First-principles data

gas-phase ligand-exchange reaction Nb(CH3)3Cl2 + SiH2Cl2 → Nb(CH3)2Cl3 + SiH2ClCH3 / ωB97M-V//ωB97X-D3(BJ) / κ_Eck at 100 °C for the highest-lying TS: 1 / κ_Eck at 200 °C for the highest-lying TS: 1 / κ_Eck at 300 °C for the highest-lying TS: 1 / κ_Eck at 400 °C for the highest-lying TS: 1
the gas-phase abstraction HfCl4 + CH3 → HfCl3 + CH3Cl / ωB97M-V//ωB97X-D3(BJ) / κ_Eck at 100 °C for the highest-lying TS: 1 / κ_Eck at 200 °C for the highest-lying TS: 1 / κ_Eck at 300 °C for the highest-lying TS: 1 / κ_Eck at 400 °C for the highest-lying TS: 1
the gas-phase reaction Ru(dmbd)(CO)2 + Si(NH2)(OSiH3)3 → RuH(NHSi(OSiH3)3)(dmbd)(CO)2, second reactant: a molecular model of an amino group on oxide; surface modeled: silicon oxynitride; dmbd: 2,3-dimethylbutadiene / ωB97M-V//ωB97X-D3(BJ) / κ_Eck at 100 °C for the highest-lying TS: 2.3 / κ_Eck at 200 °C for the highest-lying TS: 1.7 / κ_Eck at 300 °C for the highest-lying TS: 1.4 / κ_Eck at 400 °C for the highest-lying TS: 1.3
the gas-phase reaction NH3 + cyclo[NHSiH2NHSiH2] → NH2SiH2NHSiH2NH2, second reactant: a molecular model of a silazane ring of two Si; surface modeled: silicon nitride / ωB97M-V//ωB97X-D3(BJ) / κ_Eck at 100 °C for the highest-lying TS: 2 / κ_Eck at 200 °C for the highest-lying TS: 1.5 / κ_Eck at 300 °C for the highest-lying TS: 1.3 / κ_Eck at 400 °C for the highest-lying TS: 1.2